crystal, case, method, remark, E_seg relative to a substitutional site in bulk Ru (negative if bound) [eV]
Ag at the [0001] Σ13 (31-40) symmetric tilt grain boundary in hcp Ru, "solute on the Ru site 2.5 Å away from the interface plane, boundary area of 0.83 nm² per solute atom", r2SCAN, this method missed its lab check, -0.50